First-principles data

Within DFT (r2SCAN), NiRh3In4 (space group I4/mmm) is found to have a formation energy of -0.39 eV/atom.
Within DFT (r2SCAN), the Mo-Rh-Pt compound MoRh$_{4}$Pt$_{7}$ (space group P-1) is found to have a formation energy of -0.13 eV/atom.
Within DFT (r2SCAN), As1 Sc2 Se1 (space group Pmmn) is found to have a formation energy of -1.76 eV/atom.
the Cr-Mn compound Cr$_{5}$Mn (space group C2/m) was studied in DFT (r2SCAN), where its formation energy equals 0.03 eV/atom.
CsRb$_{2}$CrH$_{6}$ (cesium rubidium chromium hydride) (space group Fm-3m) was studied in DFT (r2SCAN), where its formation energy equals -0.25 eV/atom.
Within r2SCAN+rVV10, CsHgScCl$_{6}$ (cesium mercury scandium chloride) (space group P312) is found to have a formation energy of -1.92 eV/atom.
Within DFT (r2SCAN), In1 P3 Si1 (space group Pnma) is found to have a formation energy of -0.23 eV/atom.
Bi$_{4}$Au$_{3}$O$_{12}$ (bismuth gold oxide) (space group Im-3) was studied in DFT (r2SCAN), where its formation energy equals -0.76 eV/atom.
NiZr$_{2}$S$_{4}$ (nickel zirconium sulfide) (space group C2/m) was studied in DFT (r2SCAN), where its formation energy equals -1.48 eV/atom.
Within DFT (r2SCAN), Eu$_{3}$Ni$_{6}$Si$_{2}$ (europium nickel silicide) (space group Im-3m) is found to have a formation energy of -0.39 eV/atom.
Within r2SCAN+rVV10, Bi3 Cl1 S2 Se2 (space group C2/m) is found to have a formation energy of -0.56 eV/atom.
Within DFT (r2SCAN), Ce1 Li2 Nd1 O2 Te2 (space group P4mm) is found to have a formation energy of -2.43 eV/atom.
As4 Ge1 Rh10 (space group R-3m) was studied in DFT (r2SCAN), where its formation energy equals -0.51 eV/atom.
SrFeGe (strontium iron germanide) (space group P4/nmm) was studied in DFT (r2SCAN), where its formation energy equals -0.32 eV/atom.
K1 O6 Sr1 W1 Y1 (space group F-43m) was studied in DFT (r2SCAN), where its formation energy equals -2.96 eV/atom.
Li$_{2}$SrPaCl$_{8}$ (lithium strontium protactinium chloride) (space group Cmmm) was studied in r2SCAN+rVV10, where its formation energy equals -2.33 eV/atom.